W2MoTe2S2Se2, atomically thin sheet by WC (remark: doubtful: it includes the strain energy of another functional's geometry) -> alloy formation energy referenced to the corresponding W2MoS4Se2 and W2MoTe4Se2 sheets 2.471 meV per atom